Calculated properties

Calculations on an O vacancy with 2 Al in place of 2 Hf beside it (charge +2; 1.2 Å into the monoclinic HfO2 from the interface; nearest its centre are O at 2.2 Å, O at 2.2 Å and O at 2.3 Å) in a stack of interface model of monoclinic HfO₂(001) on a-SiO₂ with PBEsol on HSE06 geometries (remark: atoms' shifts narrowly missed their lab check; one small model of the interface; atoms move off their sites) yield an initial-state O 1s binding-energy shift caused by the defect (one atom 2.2 Å from the defect's centre, the lower in value of 2 sorts there) of 0.07 eV, an initial-state O 1s binding-energy shift caused by the defect (one atom 2.2 Å from the defect's centre, the higher in value of 2 sorts there) of 0.42 eV, an initial-state O 1s binding-energy shift caused by the defect (one atom 2.3 Å from the defect's centre) of 0.68 eV, an initial-state O 1s binding-energy shift caused by the defect (one atom 2.4 Å from the defect's centre) of 0.46 eV, an initial-state O 1s binding-energy shift caused by the defect (one atom 2.8 Å from the defect's centre) of 2.99 eV and an initial-state Si 2p binding-energy shift caused by the defect (one atom 2.9 Å from the defect's centre) of 0.46 eV.

Calculations on W on Cd's site in Mg3CdTe4 (space group P-43m) (an ordered alloy, in the growth that favours it most, with chemical potentials relative to the elements of 0 eV for W and -0.86 eV for Cd) with r2SCAN+rVV10 with HSE06 band edges (remark: an unsure finite-size correction; not checked against measurements) yield a formation energy with Fermi level at valence band top (charge +3) of 1.77 eV.

Calculations on Li on In's site in zinc-blende InP (space group F-43m) (charge -2, Td symmetry, atom: the defect's Li, with 4 P as neighbours) with r2SCAN yield a single-atom (Einstein) wavenumber (stiffest axis, with all other atoms held) of 380 cm-1, a single-atom (Einstein) wavenumber (middle axis, with all other atoms held) of 380 cm-1 and a single-atom (Einstein) wavenumber (softest axis, with all other atoms held) of 377 cm-1.

With ωB97M-V/SMD//B3LYP-D4, we obtain for the Ge(GeH₃)(OH)₂-GeH₃ + F⁻ reaction in water (Ge-Ge cleavage, Ge cluster model) (1 further explicit water, etchant at 1 mol/L, associative path) (remark: this method missed its lab check; with so few waters the barrier may be far off; ωB97M-V's barriers for Ge and SiGe are far above those from measured etch rates) a gas-phase electronic part of the Gibbs energy barrier at 25 °C of 66.7 kJ/mol, a continuum solvation part of the Gibbs energy barrier at 25 °C of 41.8 kJ/mol, a zero-point part of the Gibbs energy barrier at 25 °C of -22.0 kJ/mol, a thermal enthalpy part of the Gibbs energy barrier at 25 °C of 2.7 kJ/mol and an entropic (-TΔS) part of the Gibbs energy barrier at 25 °C of -8.0 kJ/mol.

Calculations on an O atom (bonded to 2 In and 1 Ga; 3.76 Å from the defect) at an O vacancy with one H 2.7 Å away (charge -1; as H on metal; the missing O was bonded to 1 In, 1 Ga and 1 Zn; the metals nearest to the vacant site are Zn at 1.8 Å, In at 1.8 Å, In at 2.8 Å, In at 2.9 Å and Ga at 3.1 Å) in amorphous In-Ga-Zn-O (In:Ga:Zn = 4:2:3) with LAK on r2SCAN geometries (remark: such values missed their lab check; a learned potential made the glass; metals trap two of the electrons, and in HSE06 such forms are almost never as stable as charge +1) yield a quadrupole coupling C_Q of ¹⁷O of 5.77 MHz.

Calculations on splitting of chemisorbed C₂H₆ into adsorbed C₂H₅ and a hydrogen adatom on Al-terminated NiAl(100) with harmonic transition-state theory on optB88-vdW//rev-vdW-DF2 (remark: the same calculation in rev-vdW-DF2 missed its lab check on barriers) yield a log10 of the forward rate constant in s⁻¹ (200 °C) of 2.6, a log10 of the forward rate constant in s⁻¹ (300 °C) of 4.0, a log10 of the forward rate constant in s⁻¹ (400 °C) of 5.0, a log10 of the backward rate constant in s⁻¹ (300 °C, per site at unit coverages) of -1.3 and a log10 of the reaction probability per collision from the gas (300 °C) of -7.6.

With HSE06, we obtain for a complex of a Zr dopant on a Hf site and a Ti dopant on a Hf site in monoclinic hafnium oxide (space group P2₁/c) (charge -2, spin 1, about C1 symmetry, nucleus: O with 3 Hf at 2.09 to 2.21 Å and 1 Ti at 2.26 Å, 2.26 Å from the atom with the most spin) an isotropic ¹⁷O hyperfine coupling a of 1.29 MHz, an axial ¹⁷O hyperfine coupling b (A∥ = a + 2b) of -1.24 MHz, a quadrupole coupling eQVzz/h of ¹⁷O of 0.39 MHz, a field-gradient asymmetry η of 0.32, a net spin on the atom (in its Voronoi cell) of 0.038 electrons and a net p spin on the atom (in its PAW sphere) of 0.003 electrons.

With r2SCAN, we obtain for an O atom (bonded to 4 In; 2.99 Å from the defect) (the lower in shift of 2 such) at an O vacancy with one H 2.8 Å away (charge -1; as H on metal; the missing O was bonded to 2 In and 1 Zn; the metals nearest to the vacant site are In at 1.8 Å, Zn at 1.9 Å, In at 2.5 Å, Zn at 2.7 Å and In at 3.6 Å) in amorphous InZnO_x (In/Zn = 5/1) (remark: not checked against measurements; a learned potential made the glass; it may ionize in a larger cell; metals trap two of the electrons, and in HSE06 such forms are almost never as stable as charge +1; without the cell's charged background, about 0.2 eV higher per unit of positive charge; with the core hole its sign may differ) an initial-state O 1s binding-energy shift (relative to its element's mean in the defect-free film) of -0.28 eV and an initial-state O 1s binding-energy shift (relative to the same atom without the defect) of -0.02 eV.

Calculations on a Pca2_1 ZrO₂ (011) slab in vacuum (8 cation layers) (polarization along c, +P face with 1 extra O²⁻ and −P face short of 1 O²⁻, per 38 Å² surface cell) with r2SCAN+rVV10 (remark: not checked against measurements; includes the effect of the field from its faces' net charge; the bare film is only metastable; it may have no barrier to the lower form; only metastable) yield an energy change from the bare film (per pair of charges put on the faces, negative if favorable) of -0.049 eV.

Calculations on C on O's site next to Zr on Si's site in alpha-quartz SiO2 (space group P3221) (charge +1, spin 1/2, about C1 symmetry, nucleus: Zr with 5 O at 1.89 to 2.58 Å and 1 C at 2.13 Å, part of the defect, 2.13 Å from the atom with the most spin) with HSE06 (remark: a lower, rearranged state exists; the isotropic part is numerically unsure by about 3 MHz; the isotropic part lacks core polarization) yield an isotropic ⁹¹Zr hyperfine coupling a of 25.3 MHz.

With r2SCAN, we obtain for vacancy-assisted Ge migration in Ru₂Al₃ (space group I4/mmm) (starting from Ge_Ru + V_Ru, lowest-energy pair with Ge moved to the Al site) a Bader charge of Ge (in the lowest state) of -0.96 e, a magnetic moment of Ge (in the lowest state) of 0 μB, a relaxation volume (in the lowest state) of 3.7 Å³, a shortest Ge-Ru distance (in the lowest state) of 2.48 Å and a shortest Ge-Al distance (in the lowest state) of 2.65 Å.

With r2SCAN+rVV10, we obtain for MgCp2 adsorbed on hydroxylated bixbyite In2O3(111), with 3.4 bridging OH per nm² (molecular adsorption, coverage 0.56 nm⁻²) (remark: not checked against measurements; partly dissociated, with a bond stretched by over 18%; a bond of the surface opens) an adsorption energy (negative if bound) of -1.47 eV.